DFT results

[optB88-vdW on rev-vdW-DF2 geometries] pristine (111) facet of Ni, ordered monolayer of the phosphonic acid C6H7O3P (R-PO(OH)2 → RPO3* + H2, R = phenyl), 3.21 molecules per nm², 1 per cell (remark: not checked against measurements; noisy by about 0.05 eV): bare-surface work function Φ0 = 5.38 eV
[r²SCAN+rVV10] free-standing (001) slab of polar orthorhombic (Pca21) Hf₀.₅Zr₀.₅O₂ with 6 cation layers, polar axis c, Hf and Zr in alternate planes, with 1 × (O replaced by N on the positive face and H⁺ added on the negative face) per 26 Å² cell (remark: not checked against measurements): film-interior average bond length of nitrogen bound to 4 cations = 2.11 Å, mean Bader charge of N bound to 4 cations inside the film = -1.66 e
[optB88-vdW//rev-vdW-DF2] reaction SiH₂I₂* → SiHI₂* + H* on Si-terminated tetragonal WSi₂(112) precovered with 6.4 CH per nm², 1.24 nm² cell (remark: not checked against measurements; the surface itself rearranges; the layer rearranges into a higher form than its reference, and a lower one may exist): reaction energy with each species adsorbed separately = -0.95 eV
[DD-PBE0] an O vacancy in amorphous In-Ga oxide (In:Ga = 1:2), mean over sites (remark: a learned potential made the glass; not checked against measurements; some of its traps are shallow in r2SCAN, and may ionise in a larger cell): (0/2+) defect level below the bottom of the conduction band = 0.42 eV, (+2/0) charge transition level below the conduction band minimum, after any downhill hop in each charge state = 0.28 eV